Calculations on actinium phosphide (Fm-3m) with HSE06 hybrid DFT yield a theoretical minimum direct energy gap of 0.72 eV. With r2SCAN meta-GGA, we obtain for ScAsS (Pnma) a volume of 19.8 Å3/atom. Calculations on HgMoAsPSe2 (P3m1) with r²SCAN+rVV10 yield a shear modulus of 23 GPa and a Young modulus of 57 GPa. Calculations on the (100) surface of (B3P4H16)(BF4) (P2_1/m) (terminated at a different atomic plane) with r²SCAN+rVV10 yield a surface energy σ of 0.12 J/m2. With HSE06 hybrid DFT, we obtain for Ba2Ga2GeP2N8 (Pmn2_1) a theoretical bandgap energy of 3.84 eV. With r²SCAN+rVV10, we obtain for Ba11SnSiAs8 (Iba2) a formation enthalpy of -1.16 eV per atom. With Meep, on r²SCAN, we obtain for Ba2PdO2F2 (I4/mmm) a wire-grid polarisation extinction ratio for 365 nm light of 5.2 dB and a wire grid polarizer transmission (365 nm) of 81 %. With r2SCAN meta-GGA, we obtain for rhombohedral Lu6MoO12 (R-3) (temperature: 300) a lattice contribution to the thermal conductivity at room temperature, maximized over direction (Boltzmann equation, r2SCAN functional) of 3.63 W m-1 K-1, a lattice contribution to the thermal conductivity at room temperature (directional average, single isotope per element, r2SCAN + BTE) of 3.06 W m-1 K-1, a four-phonon scattering fraction for heat-carrying modes at room temperature from the Boltzmann transport equation with r2SCAN of 19.6 %, a thermal-conductivity-weighted median phonon mean free path at room temperature from r2SCAN BTE calculations of 33.2 nm, a phononic thermal conductivity κ_ph parallel to the crystallographic a axis at room temperature from the BTE at the r2SCAN level of 2.77 W m-1 K-1 and a lattice thermal conductivity along the b axis at room temperature (BTE, r2SCAN) of 2.77 W m-1 K-1. With r2SCAN meta-GGA, we obtain for MgHf2CoNi2Sb3 (Cm) a mass density of 9.24 g/cc, an energy relative to competing phases of 12 meV/atom and an E_coh per atom of 4.66 eV per atom. Calculations on NaMgScTeSe2 (R-3m) with r2SCAN meta-GGA yield a magnetization M of 0.00 Bohr magnetons per atom. Calculations on BaAg4Zn (P-6m2) with r2SCAN meta-GGA yield a magnetization M of 0.00 Bohr magnetons per atom. With r2SCAN meta-GGA, we obtain for Au2SnSb (P-6m2) a volume of 23.5 Å3/atom.